Calculated properties

ordered Hf0.2Ti0.8S0.8Se1.2 [P3m1] / LDA / DOS within ~0.4 eV of E_F 0.367 states/eV per atom
In3Ir5 [Cmmm] / HISS / DOS within ~0.4 eV of E_F 0.412 states/eV per atom
NbPtCu4 [F-43m] / r²SCAN (remark: doubtful: the average over energy may be far from the value at the Fermi level itself, and can even change the other way) / DOS within ~0.4 eV of E_F 0.463 states/eV per atom
hexagonal yttrium disilicide, point defect Pd_Si, on 1 of 16 sublattice sites / HSE06 / DOS within ~0.4 eV of E_F 0.370 states/eV per atom
HfSnZr [P4/nmm], point defect Pb_Sn, on 1 of 8 sublattice sites / r²SCAN-L / DOS within ~0.4 eV of E_F 0.804 states/eV per atom
Sc9Al3N2 [P-3m1], neutral Sc vacancy (14-fold site), 28-atom cell / r²SCAN / DOS within ~0.4 eV of E_F 0.703 states/eV per atom
La2Pd4NiSb3 [P-4m2], neutral Ni-on-Sb antisite (5-fold site), 30-atom cell / HISS / DOS within ~0.4 eV of E_F 0.450 states/eV per atom
Cu2O4Sc [C2/c], point defect Zr_Sc, on 1 of 4 sublattice sites / GGA-PBEsol (remark: doubtful: it relaxed to a cell whose proportions differ from the given one's by over 8%) / DOS within ~0.4 eV of E_F 0.396 states/eV per atom / spin polarisation in the vicinity of the Fermi level 30.57 % / total magnetic moment per cell 4.434 μ_B / highest spin moment of any atom 0.351 μ_B
Cl8FeLi6 [Fm-3m] / SCAN+rVV10 (remark: doubtful: the average over energy may be far from the value at the Fermi level itself, and can even change the other way) / DOS within ~0.4 eV of E_F 0.280 states/eV per atom
Al5Pt4Rh [P4/m], neutral point defect Vac_Al (8-fold site), periodic cell with 30 atoms / r²SCAN+SOC / DOS within ~0.4 eV of E_F 0.409 states/eV per atom
NbPd4Pt [Cmmm], neutral point defect Vac_Pt, periodic cell with 36 atoms / HSE06 / DOS within ~0.4 eV of E_F 0.455 states/eV per atom
Au3GeSr [C2/m], neutral point defect Au_Ge, periodic cell with 30 atoms / HSE06 / DOS within ~0.4 eV of E_F 0.292 states/eV per atom
LaPt3Sn [P2], Ga substituting for Sn, 1 in 6 / r²SCAN / DOS within ~0.4 eV of E_F 0.402 states/eV per atom
ordered Sn0.4Ge0.3Si0.3 [Cm] / GGA-PBEsol / DOS within ~0.4 eV of E_F 0.173 states/eV per atom
plutonium(III) bromide [Cmcm], point defect Cd_Pu, on 1 of 6 sublattice sites / r²SCAN-L (remark: doubtful) / DOS within ~0.4 eV of E_F 0.707 states/eV per atom / spin polarisation in the vicinity of the Fermi level 99.97 %
Cr3RuV4 [Pmmm] / GGA-PBEsol / DOS within ~0.4 eV of E_F 0.682 states/eV per atom / Voigt–Reuss–Hill shear modulus 104.1 GPa / Hill-averaged Young's modulus 274.4 GPa / Poisson's ratio (Hill) 0.319 / polycrystalline longitudinal sound velocity 7.069 km s⁻¹ / transverse elastic wave velocity in the polycrystal 3.648 km s⁻¹
B2Ta3 [P4/mbm], point defect Se_B, on 1 of 12 sublattice sites / HLE17 / DOS within ~0.4 eV of E_F 0.278 states/eV per atom
CaMg14Zr [P-6m2], neutral Ca-on-Mg antisite (next to 2 Ca and 10 Mg), 32-atom cell / r²SCAN / DOS within ~0.4 eV of E_F 0.527 states/eV per atom
Nb2PtSi2 [C2/m] / HSE06 / DOS within ~0.4 eV of E_F 0.259 states/eV per atom
Ti3RuPd4 [P4/mmm], neutral Ti vacancy (14-fold site), 32-atom cell / GGA-PBEsol / DOS within ~0.4 eV of E_F 0.602 states/eV per atom
Sc4Si2C [Fmmm] / MS-PBEl / DOS within ~0.4 eV of E_F 0.237 states/eV per atom
GaRhZn2 [P4/mmm], point defect Ag_Rh, on 1 of 8 sublattice sites / HSE06 / DOS within ~0.4 eV of E_F 0.269 states/eV per atom
Sc2ZrIr9 [P4/mmm], neutral Ir vacancy (site 3 of 4), 24-atom cell / r²SCAN+D3(BJ)+SOC / DOS within ~0.4 eV of E_F 0.850 states/eV per atom
LaCuO3 [R-3c], Na substituting for Cu, 1 in 8 / GGA-PBEsol / DOS within ~0.4 eV of E_F 0.227 states/eV per atom